DFT results

Fe₅CoPt₄ (space group Pmmm); PBEsol; net magnetic moment: 1.7 μB/atom
Y₃Sc₂InN₆ (space group Cm), substitutional Ti on the Y site (Ti_Y) (site 2 of 3), 1 of 6 replaced; r2SCAN; substitution energy: 0.8 eV
(112̄0)-oriented W₂TiSiC₄ surface (space group P3m1), slab thickness = 6.4 Å; r²SCAN+SOC (remark: doubtful: the cells may differ in a second way, such as a distortion that only some of them made, so their differences needn't come from the stated change); work function: 4.5 eV
ilmenite-type cadmium metastannate, substitutional F on the O site (F_O), 1 of 24 replaced; HSE06 (remark: doubtful: it includes the strain energy of another functional's geometry); substitution energy: -0.1 eV
HfNAt (space group Pmmn); rVV10; bulk modulus: 46 GPa
Mg₂Hf₂Pt₃ (space group R3̄m), substitutional Ta on the Hf site (Ta_Hf), 1 of 8 replaced; r²SCAN+D3(BJ)-ATM; density of states within about 0.4 eV of the Fermi level: 0.441 states/eV per atom
W₂NiP₃ (space group C2/m); PBEsol; calculated band gap: 0.0 eV
Ba₂LaTaO₆ (space group R3̄), substitutional Na on the Ta site (Na_Ta), 1 of 4 replaced; HSE06 (remark: doubtful); net spin moment of the cell: 4 μB
Co2Ag3Al3 (space group Cm), (010) surface, 7.2 Å film; HSE06 (remark: doubtful); work function: 4.0 eV
Pt4S2Se5Te (space group P3m1), neutral Se vacancy (site 2 of 5), 36-atom cell; r²SCAN+D3(BJ); density of states within about 0.4 eV of the Fermi level: 0.279 states/eV per atom
Mg3Nb6O11 (space group P-3m1), V substituting for Mg (4-fold site), 1 in 6; r2SCAN; lattice constant a: 6.046 Å; lattice constant c: 7.465 Å; mean distance from the doped site to its 4 nearest neighbours: 1.934 Å; change in volume per atom: -0.115 %
TiCoSi4 (space group R-3m), Ni substituting for Si (6-fold site), 1 in 16; r2SCAN; substitution energy: 0.8 eV